First-principles data

crystal	system	theory	remark	molecular layer thickness, taken as the vertical distance from the uncoated surface's top atom to the layer's top atom, H not counted [Å]
bare WC(0001), ending in W	ordered monolayer of the thiol C6H6S (R-SH → RS* + ½ H2, R = phenyl), coverage 3.9 molecules nm⁻², 2 per surface cell	rev-vdW-DF2	this kind of calculation missed its lab check; a ring has leant over, and binds through its carbons	5.0
clean Pt(111)	ordered monolayer of the alcohol C4H10O (R-OH → RO* + ½ H2, R = butyl), coverage 5 molecules nm⁻², 1 per surface cell	rev-vdW-DF2	this kind of calculation missed its lab check	6.0
bare RuAl(110) surface	ordered monolayer of the thiol C11H22S (R-SH → RS* + ½ H2, R = undec-10-enyl), coverage 3.99 molecules nm⁻², 1 per surface cell	rev-vdW-DF2	this kind of calculation missed its lab check; r2SCAN+rVV10's magnetism here may be an artefact	11.8
clean Ta(110)	ordered monolayer of the sulfonic acid C4H10O3S (R-SO3H → RSO3* + ½ H2, R = butyl), coverage 5.21 molecules nm⁻², 2 per surface cell	rev-vdW-DF2	this kind of calculation missed its lab check	7.6
bare CoSi2(111), ending in a Si-Co-Si trilayer	ordered monolayer of the thiol C8H18S (R-SH → RS* + ½ H2, R = octyl), coverage 5.47 molecules nm⁻², 2 per surface cell	rev-vdW-DF2	this kind of calculation missed its lab check	11.8
bare ZrN(100) surface	ordered monolayer of the thiol C8H18S (R-SH → RS* + ½ H2, R = octyl), coverage 4.77 molecules nm⁻², 1 per surface cell	rev-vdW-DF2	this kind of calculation missed its lab check	11.1
bare β-Ga2O3(010)	ordered monolayer of the carboxylic acid C9H18O2 (R-COOH → RCOO* + H*, R = octyl, H* on a surface anion), 2.91 molecules per nm², 2 per cell	rev-vdW-DF2	this kind of calculation missed its lab check	7.5
bare α-Al2O3(1-102)	ordered monolayer of the thiol C8H18S (R-SH → RS* + H*, R = octyl, H* on a surface anion), 4.11 molecules per nm², 1 per cell	rev-vdW-DF2	this kind of calculation missed its lab check	9.0